compound & symmetry & system & functional & result \\
\hline
Al3 Au2 Ga1 Ti2 & Fmmm, No. 69 & - & PBEsol & D(E) averaged from about 0.2 eV below to about 0.2 eV above E_F 0.493 states/eV per atom \\
La3 Lu1 O9 Sc2 & P3m1, No. 156 & biaxially strained by -1% in the (0001) plane & HSE06 & calculated electronic band gap 4.50 eV \\
Fe7Ni2 & P-3m1 & +3.6% biaxial strain in the (0001) plane, other dimensions held & PBEsol & E_strain 40.05 meV per atom; average in-plane stress (σ_xx + σ_yy)/2 (tensile > 0) 14.92 GPa \\
Ge2 O6 Sr1 Zn1 & R-3, No. 148 & - & HSE06 & stiffness matrix element C13 34.31 GPa; stiffness matrix element C33 190.4 GPa; stiffness matrix element C44 26.72 GPa; ν_H 0.293; polycrystalline P-wave velocity 6.231 km s⁻¹; transverse sound velocity v_t of the polycrystalline aggregate 3.373 km s⁻¹ \\
Mn1 Sn6 & Cmcm, No. 63 & external pressure of 3 GPa & r²SCAN & cell length a 8.892 Å; b lattice parameter 6.628 Å; lattice parameter c 11.49 Å; D_calc 7.523 g/cm3; average nearest-neighbor distance ⟨d_NN⟩ 2.864 Å; shortest Mn–neighbor distance in the first coordination shell 2.781 Å \\
Cd1 Hg3 Mg4 S2 Se6 & Cm, No. 8 & - & GW (G₀W₀@r²SCAN) & calculated minimum direct energy gap 1.098 eV \\
Ag2CoSiTe4 & I-42m & - & MACE-MPA-0 (machine-learned potential) & atomic volume 29.1 Å^3/atom \\
Cr1 F6 Sr1 & R-3m, No. 166 & - & r²SCAN & formation energy per atom -3.35 eV atom⁻¹ \\